First-principles data

gas-phase reaction CrF → Cr + F / CCSD(T)//PBE0-D3(BJ) (remark: a large T1 diagnostic) / bond dissociation energy at 298 K (as an enthalpy) 485.6 kJ mol⁻¹
bare (111) face of copper, reaction Ta(NMe2)5 → Ta(NMe2)4* + NMe2* (Ta(NMe2)5 = pentakis(dimethylamido)tantalum) at a full inhibitor layer of acetylacetone (enol) (bound by Hacac → C5H7O2* + ½ H2; 2.7 per nm²), less one molecule per cell,, 1.48 nm² surface unit cell / rev-vdW-DF2//r2SCAN+rVV10 (remark: not checked against measurements; an unconfirmed saddle; the inhibitors move aside, over an unknown barrier) / TS energy relative to separated reactants 1.02 eV / Ea from the adsorbed state 1.83 eV / ΔETS = ETS(with inhibitor) − ETS(without inhibitor), best site on each surface 0.66 eV
monolayer MoS2, after adsorbing 5.7 O per nm², reaction H2O(g) → O(surface) + H2(g), 1.40 nm² cell / rev-vdW-DF2//r2SCAN+rVV10 (remark: not checked against measurements; a rebuilt layer, which a real surface needn't reach) / mean reaction energy between zero coverage and this coverage 1.37 eV
Al(N(CH3)2) adsorbed on Mo(321) / r2SCAN+rVV10//rev-vdW-DF2 (remark: the same calculation in rev-vdW-DF2 missed its lab check) / ΔE_form (ref. Al(s), CH4(g), NH3(g), H2(g)) -0.74 eV
the gas-phase dissociative ionization e⁻ + GeF4(NMe3) → GeF3(NMe3) + F⁺ + 2 e⁻ / r2SCAN-D4//ωB97X-D3(BJ) (remark: not checked against measurements) / thermochemical threshold at 0 K 22.70 eV
Si(100)-(2×1), with one H on each dimer atom, etch step (*Si)2(*SiH)GeF + HF(g) → (*Si)2GeF2 + *SiH2 (HF breaking the Ge-Si dimer bond; Ge in place of the reacting Si atom), 1.18 nm² cell / RPBE//r2SCAN+rVV10 (remark: r2SCAN+rVV10 missed its lab check on barriers) / intrinsic activation energy (relative to the adsorbed reactant) 1.56 eV / TS energy relative to separated reactants 1.39 eV / reverse barrier 1.57 eV
isolated V⁰–Ge⁰ atom pair, lowest electronic state found, classical scattering, repulsive part of the potential, vs. center-of-mass energy / scalar-relativistic r2SCAN (remark: not checked against measurements) / elastic momentum-transfer cross section Qm at 100 eV 3.66 Å² / elastic momentum-transfer cross section Qm at 300 eV 2.23 Å² / elastic momentum-transfer cross section Qm at 1000 eV 1.12 Å² / elastic momentum-transfer cross section Qm at 3000 eV 0.574 Å²
Hf0.5Zr0.5O2 (Pca2₁) doped with Ge at 6.25% of the cation sublattice, (111) film, biaxial strain ε = -1%, one Hf15Zr15Ge2O64 quasirandom cell, lowest-lying unconstrained +P to −P path found, 32 f.u. / r2SCAN+rVV10 (remark: not checked against measurements) / ferroelectric switching energy barrier 12.0 meV per formula unit
cleavage of hydrogen from surface-bound CH3NCH2, with CH2NCH2 and H both staying adsorbed, on tetragonal WSi2(112) terminated by silicon / rev-vdW-DF2 (remark: this method missed its lab check) / transition-state energy relative to the gas-phase reactant -1.04 eV
non-crystalline RuO2 skin on Ru(0001) carrying 3.8 OH groups per nm² (native oxide of ruthenium, modelled), full inhibitor layer of (dimethylamino)trimethylsilane (bound by SiMe3(NMe2) + H* → SiC3H9* + C2H7N), inhibitor coverage 2.5 nm⁻² (molecules), 1.57 nm² cell / r2SCAN+rVV10 (remark: one patch of a glass that a learned potential made) / maximum gap diameter in the layer after loss of its most weakly bound molecule 6.3 angstrom / vdW surface coverage fraction 0.79 / widest opening diameter 2.2 angstrom / mean molecular height above the surface, measured to the topmost atom 3.4 angstrom
heterostructure of monolayer PtSe2 on polar monolayer CuInP2Se6, √3×√3 on 1×1, 30° twist, polar layer lattice-matched by strain, its polarization P directed away from PtSe2, contact at its Cu-free surface / r2SCAN+rVV10 (remark: not checked against measurements) / layer-layer binding energy 17.49 meV/Å^2 / interlayer distance between facing atomic planes 3.150 angstrom / electric potential of the vacuum above relative to the vacuum below -0.550 V / transferred electron density Δn from the polar layer to PtSe2 5.54 ×10¹² cm⁻²
polar orthorhombic (Pca21) HfO2 with Al on 6.25% of the cation sites, Sc on 6.25% of the cation sites and compensating vacancies on 3.12% of the O sites, stress-free, one quasi-random Hf28Al2Sc2O62 cell, uniform polarization reversal with oxygen crossing the cation planes, through Pbcm / HSE06 on r2SCAN+rVV10 geometries (remark: not checked against measurements) / ferroelectric switching energy barrier 203.3 meV per formula unit